Calculated properties

Calculations on an O vacancy (charge +1; the missing O was bonded to 1 In, 1 Ga and 2 Zn; nearest metals Zn at 2.1 Å, Ga at 2.2 Å, In at 2.4 Å, Zn at 2.9 Å and Zn at 2.9 Å) in low-density amorphous InGaZnO4 (4.75 g/cm³) with LAK on r2SCAN geometries (remark: not checked against measurements; a learned potential made the glass; this form is never the stable one in HSE06) yield an rms EPR linewidth ΔB_rms (whole pattern, In, Ga and H hyperfine structure) of 700.3 mT, a square root of the second central moment of the full EPR spectrum due to In, Ga and H hyperfine interactions without the nucleus contributing most of 6.5 mT and a participation ratio (PR) of the spin density as a fraction of a roughly 170-atom cell of 0.025.

Calculations on B at the Σ5 (001) twist grain boundary in bcc Mo (one solute atom per 0.99 nm²) with DFT-r2SCAN (remark: this method missed its lab check) yield a segregation energy at the most stable site, relative to an interstitial site in bulk Mo (negative = favorable segregation) of -3.45 eV.

With RPBE//rev-vdW-DF2, we obtain for cyclopentadienyl on NiSi(111) with mixed Ni–Si termination (cell cross-section 1.54 nm^2) (remark: not checked against measurements; the surface itself rearranges; lies above a mixture of thinner and denser layers in rev-vdW-DF2) an E_form per adsorbate (mean, 3.2 nm⁻², reference states CH4(g), H2(g)) of 6.51 eV.

Calculations on the point defect N_{i} in α-Ga2O3 with DFT-r2SCAN yield a dNN(N–O) at q = +5 of 1.27 Å, a dNN(N–O) at q = +3 of 1.43 Å, a dNN(N–O) at q = +1 of 1.28 Å, a dNN(N–O) at q = 0 of 1.33 Å and a dNN(N–O) at q = -1 of 1.43 Å.

With r2SCAN ΔSCF, we obtain for an In atom (neighbours O at 2.07, 2.09, 2.18 and 2.31 Å; H at 1.91 Å; nearest metal In at 3.33 Å; 1.91 Å from the defect) at interstitial H (charge -1; as H on metal; nearest metals In at 1.9 Å, In at 2.0 Å, Ga at 2.8 Å, In at 3.0 Å and In at 3.1 Å) in amorphous In-Ga-Zn-O (In:Ga:Zn = 4:1:1) (remark: not checked against measurements; a learned potential made the glass; usually not the lowest form at this charge; without the cell's charged background, about 0.2 eV higher per unit of positive charge) an In 3d binding energy relative to the average for indium in the defect-free film of -0.23 eV.

Calculations on the reaction [C5H7O2]* + Ru(chd)(CO)3 → [C5H7O2]Ru(chd)(CO)2* + CO (Ru(chd)(CO)3 = tricarbonyl(1,3-cyclohexadiene)ruthenium) at a full inhibitor layer of acetylacetone (enol) (bound by Hacac → C5H7O2* + ½ H2; 3.4 per nm²), less one molecule per cell, on bare (100) face of TiN (simulation cell cross-section 1.78 nm²) with r2SCAN+rVV10 (remark: not checked against measurements; from a constrained structure, not a true saddle; its electronic state is in doubt) yield an activation barrier relative to the adsorbed state of 2.45 eV.

Calculations on the reaction O-H* + Zr(NMe2)4 → O-Zr(NMe2)3* + HNMe2 (Zr(NMe2)4 = tetrakis(dimethylamido)zirconium) at a full inhibitor layer of (dimethylamino)trimethylsilane (bound by SiMe3(NMe2) + H* → SiC3H9* + C2H7N; 3.0 per nm²) on hydroxylated m-ZrO2(-111), bridging OH coverage 4.5 nm⁻² (1.33 nm² slab cell, gas phase at 10 Pa) with transition-state theory on optB88-vdW//r2SCAN+rVV10 (remark: not checked against measurements; a higher saddle may lie on the way; no saddle was found; the products lie above the transition state; with estimated vibrations) yield a log10 of the net rate per site in s⁻¹ at 150 °C, ignoring competing reactions of -41.2, a log10 of the net rate per site in s⁻¹ at 250 °C, ignoring competing reactions of -34.7 and a log10 of the net rate per site in s⁻¹ at 350 °C, ignoring competing reactions of -30.3.

Calculations on wurtzite AlN with Be on 25% of the cation sites and Ge on 25% of the cation sites (stress-free, one quasi-random Al24Be12Ge12N48 cell, single domain) with DFT-HSE06 (remark: not checked against measurements) yield an e33 of 0.99 C/m2, an e31 of -0.34 C/m2, an e15 of -0.19 C/m2 and an e31,f piezoelectric coefficient of a substrate-clamped film of -0.58 C/m2.

Calculations on gaseous NiS (name: nickel monosulfide) with ωB97M-V//ωB97X-D3(BJ) (remark: not checked against measurements; the double hybrid and the other functionals disagree; not a one-electron transition, so may not be a spectrum's first strong band) yield an EA_v of 1.86 eV.

With harmonic transition-state theory on rev-vdW-DF2, we obtain for the reaction Al(C2H5)3Cl* → Al(C2H5)2Cl* + C2H5* on Al-terminated θ-CuAl2(001) (remark: this method missed its lab check on barriers) a log10 kf(200 °C) in s⁻¹ of 8.4, a log10 kf(300 °C) in s⁻¹ of 9.1, a log10 kf(400 °C) in s⁻¹ of 9.6 and a log10 of the backward rate constant in site⁻¹ s⁻¹ at 300 °C and unit coverages of 4.2.

Calculations on polar orthorhombic HfO2 (space group 29) with a cation-site Sn fraction of 25% (zero external stress, random alloy modelled by one Hf24Sn8O64 SQS) with r2SCAN+rVV10 (remark: not checked against measurements) yield a mean electronic dielectric constant of 4.68.

With scalar-relativistic r2SCAN, we obtain for an isolated neutral He–La atom pair (lowest state found, a positive value means La is the positive end of the dipole) an electric dipole moment at an internuclear distance of 0.35 Å of 2.63 D, an electric dipole moment at an internuclear distance of 0.4 Å of 2.85 D, an electric dipole moment at an internuclear distance of 0.45 Å of 2.59 D, an electric dipole moment at an internuclear distance of 0.5 Å of -0.56 D, an electric dipole moment at an internuclear distance of 0.6 Å of -0.67 D and an electric dipole moment at an internuclear distance of 0.7 Å of -0.15 D.

Calculations on an O atom (neighbours Zn at 1.98 Å (which has 4 O), Zn at 2.00 Å (4 O), Zn at 2.06 Å (4 O), In at 2.17 Å (5 O); 2.73 Å from the defect) at an O vacancy (charge 0; the missing O was bonded to 3 In; nearest metals In at 1.8 Å, In at 1.9 Å, In at 2.7 Å, Zn at 3.0 Å and Zn at 3.3 Å) in In-Zn-O in the amorphous phase (In:Zn at. ratio 1:1) (1 eV broadening, energies calibrated against the measured ZnO peak) with r2SCAN with a full core hole (remark: such values missed their lab check; a learned potential made the glass) yield an energy of the 5th of 5 peaks in the oxygen K-edge X-ray absorption spectrum of 547.0 eV.

With PBE0-D3(BJ), we obtain for gaseous [SnEt2]2 a r_min(Sn–C), centre to ligand of 2.181 Å, a maximum Sn-C distance between the central atom and its ligands of 2.211 Å, an IAO charge on the central Sn of 0.32 e, a q(Sn) of the central atom from Bader analysis of 0.54 e and a d(M···M), M = central atom of 2.876 Å.

With scalar-relativistic r2SCAN, we obtain for an isolated neutral Ne–Cd atom pair (lab energies for Ne on stationary Cd, classical scattering off the repulsive wall of the lowest electronic state found) (remark: not checked against measurements) a nuclear stopping power per unit atomic number density at 118 eV of 105 eV Å², a nuclear stopping power per unit atomic number density at 354 eV of 182 eV Å², a nuclear stopping power per unit atomic number density at 1180 eV of 298 eV Å² and a nuclear stopping power per unit atomic number density at 3539 eV of 419 eV Å².

Calculations on the etch step (*O)2Si(CH3)2 + HF(g) + HF(g) → (*O)SiF(CH3)2 + *OH + HF(g) (HF breaking the Si-O back bond, with a second HF as the proton's relay) on a-SiO2 (4.1 Si-CH3/nm²) (Si site, starting coordination 2 O (1.64, 1.65 Å) + 2 C (1.84, 1.85 Å), rupture of the 1.65 Å bond, lateral cell area 1.45 nm²) with transition-state theory on HSE06-D3(BJ)//r2SCAN+rVV10 with a ωB97M-V cluster correction (remark: r2SCAN+rVV10 missed its lab check on barriers; may include the release of crowding strain; one patch of a glass that a learned potential made; one site of one small amorphous model) yield a common logarithm of the rate coefficient in s⁻¹ for crossing the barrier from the adsorbed state at 25 °C of -6.6, a common logarithm of the rate coefficient in s⁻¹ for crossing the barrier from the adsorbed state at 250 °C of 1.0 and a common logarithm of the rate coefficient in s⁻¹ for crossing the barrier from the adsorbed state at 600 °C of 5.1.